Task: estimate the DFT (PBE) result for monoclinic ZnCuSn2O6 (space group Cm).
Answer: Cu-site bond length averaged over the 4 nearest neighbours 1.978 Å

Q: What does DFT (PBE) give for monoclinic MgCuO2 (space group Cm)?
A: The Cu-site bond length averaged over the 4 nearest neighbours is 1.995 Å.

Task: estimate the DFT (r2SCAN) result for Sc2InAl3Cu3O12 (space group Cm).
Answer: Cu-site bond length averaged over the 4 nearest neighbours 1.960 Å

Q: What does DFT (PBE) give for monoclinic CuZn3O4 (space group Cm)?
A: The Cu-site bond length averaged over the 4 nearest neighbours is 2.000 Å.

Task: estimate the DFT (PBE) result for monoclinic CuZn5O6 (space group Cm).
Answer: Cu-site bond length averaged over the 4 nearest neighbours 1.999 Å

Task: estimate the PBE+D3(BJ) result for CuInCl4 (space group C2/m).
Answer: Cu-site bond length averaged over the 4 nearest neighbours 2.523 Å